Computed values

rutile-phase TiO₂ containing 1 In and 1 Sb in place of Ti atoms per 8 formula units, most stable configuration found, cell and ions fully relaxed, Cm symmetry
functional: r2SCAN+rVV10
remark: not checked against measurements
normalized projection of the VBM onto O atoms: 0.99
CBM Ti fraction: 0.73
CBM O fraction: 0.13
CBM Sb fraction: 0.08
CBM In fraction: 0.06

rutile TiO2 with 2 Al for Ti and 1 O vacancy in 8 formula units, lowest arrangement found, (001) film at +1% biaxial strain, space group Cm
functional: r2SCAN+rVV10
remark: not checked against measurements
normalized projection of the VBM onto O atoms: 0.97
CBM Ti fraction: 0.89
CBM O fraction: 0.09

perovskite SrTiO3 with 1 Hf for Ti in 4 formula units, (001) film clamped to the lattice of LaNiO3, space group P4
functional: r2SCAN+rVV10
remark: not checked against measurements; for one orientation of the dopants
normalized projection of the VBM onto O atoms: 0.96
CBM Ti fraction: 0.96

perovskite SrTiO₃ with 1 Ti replaced by Hf in a supercell of 4 formula units, epitaxial (111) film, 0% in-plane biaxial strain, P1 symmetry
functional: r2SCAN+rVV10
remark: not checked against measurements; for one orientation of the dopants
normalized projection of the VBM onto O atoms: 0.98
CBM Ti fraction: 0.93
CBM O fraction: 0.05

rutile TiO₂ with 5 Ti replaced by Zr in a supercell of 8 formula units, one quasi-random cell, stress-free, space group Imm2
functional: r2SCAN+rVV10
remark: not checked against measurements
normalized projection of the VBM onto O atoms: 0.99
CBM Ti fraction: 0.85
CBM O fraction: 0.09
CBM Zr fraction: 0.06

TiO₂ rutile with mixed substitutional and interstitial Sc doping (3 Ti-site Sc and 1 Sc_i per 16 f.u.), relaxed to zero stress, lowest-energy configuration sampled, SG P1
functional: r2SCAN+rVV10
remark: not checked against measurements; the rutile cell can't hold a distortion that may lower it
normalized projection of the VBM onto O atoms: 0.98
CBM Ti fraction: 0.86
CBM O fraction: 0.09
CBM Sc fraction: 0.05

rutile TiO2 with 1 Ba for Ti and 1 O vacancy in 8 formula units, lowest arrangement found, stress-free, space group Cm
functional: r2SCAN+rVV10
remark: not checked against measurements; the rutile cell is partly reconstructed
normalized projection of the VBM onto O atoms: 0.95
CBM Ti fraction: 0.93
CBM O fraction: 0.07

perovskite polymorph of SrHfO₃, (001)-oriented film under -3% biaxial strain, space group I4/mcm
functional: r2SCAN+rVV10
remark: not checked against measurements
normalized projection of the VBM onto O atoms: 0.93
normalized projection of the VBM onto Hf atoms: 0.05
CBM Hf fraction: 0.80
CBM Sr fraction: 0.12
CBM O fraction: 0.08

rutile cell of 16 TiO₂ formula units with 1 Ti replaced with Mg and 1 O atom removed, most stable configuration found, cell and ions fully relaxed, Cm symmetry
functional: r2SCAN+rVV10
remark: not checked against measurements
normalized projection of the VBM onto O atoms: 0.98
CBM Ti fraction: 0.95
CBM O fraction: 0.05

perovskite polymorph of SrTiO₃, (111)-oriented film under -1% biaxial strain, space group C2/c
functional: r2SCAN+rVV10
remark: not checked against measurements; its symmetry isn't settled
normalized projection of the VBM onto O atoms: 0.98
CBM Ti fraction: 0.93

anatase-phase TiO₂ with 1 In substituted for Ti and 1 H inserted interstitially in a cell of 8 formula units, most stable configuration found, cell and ions fully relaxed, Cm symmetry
functional: r2SCAN+rVV10
remark: not checked against measurements
normalized projection of the VBM onto O atoms: 0.96
CBM Ti fraction: 0.98

rutile-phase TiO₂ containing 4 Al and 4 Ta in place of Ti atoms per 8 formula units, lowest-energy arrangement identified, zero stress, space group P4̄21m
functional: r2SCAN+rVV10
remark: not checked against measurements
normalized projection of the VBM onto O atoms: 0.99
CBM Ta fraction: 0.83
CBM O fraction: 0.10
CBM Al fraction: 0.07